Calculated properties

zinc-blende manganese monoselenide (110) in F-43m / r²SCAN / surface energy: 0.5 J/m2
stannite Ag2ZnGeS4 / r2SCAN, averaged at 300 K, over all directions / mean hole mass: 1.03 mₑ